Computed values

At the r²SCAN+rVV10 level, a free-standing (111) film of 5 cation layers cut from polar orthorhombic (Pca21) HfO2 (polar axis c, with 2 × (O replaced by 2 F) on each face per 45 Å² cell) (remark: not checked against measurements; includes the effect of the field from its faces' net charge) shows an excess normal force per unit width per face along the 7.11 Å cell edge (positive in tension) of -0.28 N/m, an excess stress per surface transverse to the 7.11 Å cell edge (positive values tensile) of 0.82 N/m and a magnitude of the excess shear stress per face along the 7.11 Å cell edge of 0.59 N/m.